Computed values

According to r2SCAN, the point defect Co_Ga^0 in rhombohedral Co3Ga3Ge (space group R-3m) (28-atom supercell, referenced to the pure elements) has a formation enthalpy of 0.48 eV.
According to PBEsol, the point defect Vac_Y^0 in rhombohedral YSc2N (space group R-3m) (36-atom supercell, referenced to the pure elements) has a formation enthalpy of 1.04 eV.
At the PBEsol+D3 level, the point defect K_i^0 in monoclinic ordered Cs0.5K1.5AuSb (space group Pm) (32-atom supercell, referenced to the pure elements) (remark: doubtful: it includes the strain energy of another functional's geometry) shows a formation enthalpy of 0.65 eV.
According to MACE-MPA-0 (machine-learned potential), the point defect O_i^0 in trigonal KAgSiF6 (space group P312) (27-atom supercell, referenced to the pure elements) has a formation enthalpy of 1.62 eV.
According to MACE-MPA-0+D3(BJ) (machine-learned potential), the point defect Vac_Te^0 (site 3 of 3) in rhombohedral Cd7S3SeTe3 (space group R3m) (42-atom supercell, referenced to the pure elements) has a formation enthalpy of 2.12 eV.
According to AM05, the point defect Vac_Hg^0 (next to 4 Se) in triclinic ordered Cd0.625Hg0.375Se0.75Te0.25 (space group P1) (32-atom supercell, referenced to the pure elements) (remark: doubtful: it includes the strain energy of another functional's geometry) has a formation enthalpy of 2.20 eV.
According to HSE06, the point defect Vac_Se^0 (site 4 of 4) in monoclinic Zn3SSe2 (space group Cm) (36-atom supercell, referenced to the pure elements) has a formation enthalpy of 3.74 eV.
According to LDA, the point defect Vac_Te^0 (next to 4 Sc) in monoclinic SrSc2Te4 (space group P2_1/m) (28-atom supercell, referenced to the pure elements) (remark: doubtful: it includes the strain energy of another functional's geometry) has a formation enthalpy of 3.51 eV.